Computed values

Au$_2$NpSi$_2$ in #139, neutral Si-site vacancy (VSi), 25-atom cell
functional: PBEsol+D3(BJ)-ATM
density of states within about 0.4 eV of the Fermi level: 1.556 states/eV per atom
spin polarisation near the Fermi level: 77.82 %
net spin moment of the cell: 19.43 μB
largest spin moment on one atom: 3.572 μB

Ni$_6$CoTi in #123, Ni-site Mn (MnNi) (site 2 of 2), 1 in 24
functional: r²SCAN
density of states within about 0.4 eV of the Fermi level: 0.740 states/eV per atom
spin polarisation near the Fermi level: -64.35 %
net spin moment of the cell: 19.66 μB
largest spin moment on one atom: 3.441 μB

Ir$_2$RhTe$_6$ in #12, Te-site Bi (BiTe) (next to 3 Ir), 8.33% Bi
functional: r²SCAN+SOC
density of states within about 0.4 eV of the Fermi level: 0.345 states/eV per atom

HfTaNi6 in P-6m2, neutral Ni vacancy (site 1 of 2), 24-atom cell
functional: HSE
density of states within about 0.4 eV of the Fermi level: 0.294 states/eV per atom